DFT results

EuPdH₃ in Pm-3m; DFT (r2SCAN); volume expansion on H insertion, relative to the empty host 16.2 %; average binding energy per H atom 0.54 eV; decomposition energy after full hydrogen extraction (negative if stable) 50 meV atom⁻¹; absolute H-induced volumetric strain relative to the emptied crystal 16.22 %